Computed values

tetragonal aluminium thiophosphate (space group No. 82); r2SCAN; electron effective mass m* 0.84 m0
tetragonal BeCdGeO4 (space group No. 82); r²SCAN+D3(BJ); electron effective mass m* 0.34 m0
YLuSi2O7 (space group C2); mBEEF; electron effective mass m* 0.56 m0
LaTaN2O (space group Ima2); r2SCAN; electron effective mass m* 0.44 m0
vacancy-ordered double perovskite cesium hexabromozirconate; r²SCAN+D3(BJ) (remark: doubtful); electron effective mass m* 1.67 m0
SbAs3O2S4 (space group Cm); r²SCAN+D3(BJ) (remark: doubtful); electron effective mass m* 0.78 m0
HfSn2S5Se (space group P3m1); PBEsol; electron effective mass m* 0.49 m0
tetragonal Ti2N2O (space group No. 139); PBEsol (remark: doubtful); electron effective mass m* 0.23 m0
tetragonal In2Ga2BAs5 (space group No. 119); HISS; electron effective mass m* 0.10 m0
MgCd2SeSTe (space group Cm); PBEsol; electron effective mass m* 0.12 m0
tetragonal Rb3TlCl4 (space group No. 139); r2SCAN; electron effective mass m* 0.66 m0
Sr4SSe3 (space group Pmmm); r²SCAN+D3(BJ)-ATM (remark: doubtful); electron effective mass m* 0.39 m0
monoclinic ordered IrBiSe0.5S0.5 (space group No. 4); r²SCAN+D3(BJ); electron effective mass m* 0.37 m0
orthorhombic YSc2InN4 (space group No. 65); HSE06; electron effective mass m* 0.34 m0
rhombohedral GaAsO3 (space group No. 160); r2SCAN; electron effective mass m* 0.37 m0
tetragonal NaBiOTe (space group No. 129); r2SCAN; electron effective mass m* 0.18 m0
tetragonal YVS4 (space group No. 141); r2SCAN; electron effective mass m* 0.63 m0
tetragonal ordered KMg0.5Cd0.5As (space group No. 115); PBEsol; electron effective mass m* 0.09 m0
tetragonal ordered Cs0.5Rb0.5InO2 (space group No. 82); r2SCAN; electron effective mass m* 0.36 m0
tetragonal MgTlSb (space group No. 129); r2SCAN; electron effective mass m* 0.22 m0
Ga4AlAs2Sb3 (space group Cm); r²SCAN+rVV10; electron effective mass m* 0.05 m0
monoclinic CaH4O2Br2 (space group No. 12); r2SCAN; electron effective mass m* 0.44 m0
monoclinic ordered Na1.5Li0.5SrO2 (space group No. 8); r2SCAN; electron effective mass m* 0.41 m0
rhombohedral HfSn2S3Se3 (space group No. 146); r²SCAN+D3(BJ); electron effective mass m* 0.50 m0
tetragonal Mg3GeS4 (space group No. 121); TM; electron effective mass m* 0.52 m0
monoclinic ordered CaS0.8Se0.2 (space group No. 12); r2SCAN (remark: doubtful); electron effective mass m* 0.42 m0
BaZrV2O8 (space group P-3m1); PBEsol+U; electron effective mass m* 1.11 m0
orthorhombic LaAlSe2 (space group No. 31); optB88-vdW; electron effective mass m* 0.76 m0
monoclinic ordered Mg1.5Zn0.5OS (space group No. 5); rMS-RPBEl; electron effective mass m* 0.27 m0
Cu2MnZrS4 (space group Fmm2); PBEsol; electron effective mass m* 0.89 m0
trigonal LiZnBiF6 (space group No. 143); r2SCAN; electron effective mass m* 0.73 m0
monoclinic Na2HgSiSSe3 (space group No. 8); WC; electron effective mass m* 0.17 m0